Calculated properties

RhPtAgAl intermetallic [F-43m, #216] by LDA (VWN) → density of states within about 0.2 eV of the Fermi level 0.664 states/eV per atom, mean Fermi velocity 4.026 10⁵ m/s
Ca2Au2Ga3Al intermetallic [Cm, #8], at 2 GPa by r²SCAN → density of states within about 0.2 eV of the Fermi level 0.279 states/eV per atom